Computed values

ScZr2Ni2 in P4/mbm, (100) surface, 10.9 Å film by LDA → work function 4.06 eV
Cu3V2O8 in P-1, Zr substituting for V, 1 in 4 by HSE06 (remark: doubtful: two programs disagree under PBEsol) → net spin moment of the cell 5 μB
InGa7AsP7 in Pmm2, close pair by PBEsol → computed widest gap near the Fermi level 1.224 eV, computed gap between filled and empty levels 1.224 eV
Ti2Ta2Co in No. 139, neutral missing Ta atom, 25-atom supercell, referenced to the pure elements by PBEsol → formation energy 2.11 eV